Calculated properties

Within LDA, La2ZnTiO6 in R-3 (-2% biaxial strain in the (0001) plane) is found to have a directionally averaged hole effective mass (harmonic mean) of 0.819 m_0.